[r2SCAN+rVV10 with HSE06 band edges] tetragonal Ga₄GeSb₂Te [I-42m], V_Sb, optimal growth conditions for forming the defect (remark: further charges may be stable): formation energy in the +3 charge state with the Fermi level at the valence band maximum = 3.02 eV, formation energy in the +2 charge state with the Fermi level at the valence band maximum = 2.90 eV, formation energy in the +1 charge state with the Fermi level at the valence band maximum = 2.35 eV, formation energy in the 0 charge state with the Fermi level at the valence band maximum = 2.72 eV, formation energy in the -1 charge state with the Fermi level at the valence band maximum = 2.83 eV, formation energy in the -2 charge state with the Fermi level at the valence band maximum = 3.54 eV
[r²SCAN] Rb2Cu(H2P2O7)2·2H2O [P-1], neutral H vacancy, site 2i at 0.25 0.46 0.03, H-rich: E_form = 2.2 eV
[r²SCAN] CuAl2-type diiron boride(110) surface, outermost layer Fe, subsurface 2 B: work function φ = 3.9 eV [measured: Fe2B (I4/mcm): work function = 3.3 eV]
[r2SCAN with HSE06 band edges] orthorhombic Ca₂BiO₂(AsO₄) [Cmc2₁], La_Ca: unpaired-electron count n_unp at a net charge of +1 = 0.00, unpaired-electron count n_unp at a net charge of 0 = 1, unpaired-electron count n_unp at a net charge of -1 = 0.00
[r2SCAN+rVV10 with HSE06 band edges] tetragonal MgHgSn₂P₄ [I-4], Al_Mg: (1+/0) defect level above the top of the valence band = 1.34 eV, donor ionization energy (1+/0) = 0.01 eV
[r²SCAN] monoclinic Cu₂B₂SeS₃(11-1) surface [C2], outermost layer S, subsurface CuB, from the bulk band edges: ionization energy = 5.2 eV
[DD-RSH-CAM] monoclinic InGa₂As₃ [Cc], V_As, Wyckoff site 4a, x = 0.36, y = 0.41, z = 0.11: (1+/0) defect level above the top of the valence band = 0.73 eV, donor ionization energy (1+/0) = 0.42 eV, acceptor ionization energy (0/1-) = 0.74 eV, (0/1-) defect level below the bottom of the conduction band = 0.41 eV
[r2SCAN with HSE06 band edges] rhombohedral Mg₂SeS [R-3m], Hᵢ, optimal growth conditions for forming the defect (remark: further charges may be stable): formation energy ΔEf with the Fermi level at the center of the bandgap = 2.06 eV